| Formula | Case | Functional | Remark | Calculated mean energy of the majority-spin Mo d level in the gap (above the valence band edge) [eV] | Calculated bottom of the majority-spin Mo d level in the gap (above the valence band edge) [eV] | Calculated top of the majority-spin Mo d level in the gap (above the valence band edge) [eV] | Filling of the majority-spin Mo d level in the gap [%] | Share on Mo of the majority-spin Mo d level in the gap [%] |
|---|---|---|---|---|---|---|---|---|
| Mo_Mg-doped MgZnO2 (Pmc21) at 12.5% site fraction, 2.6×10²¹ Mo/cm³ | ordered alloy, periodic array of neutral dopants, at the undoped r2SCAN lattice, site symmetry 1, no spin-orbit coupling | LAK on r2SCAN geometries | not checked against measurements; the host is distorted throughout the cell; another form is close in energy, and other methods may prefer it | 1.94 | 1.65 | 2.33 | 100 | 63 |